crystal  symmetry  case  functional  surface energy σ [J m-2]
Sc₂Zr₂O₇  C2/m, #12  (010) face, 4.4 Å film  rigid-ion Morse (force field)  1.28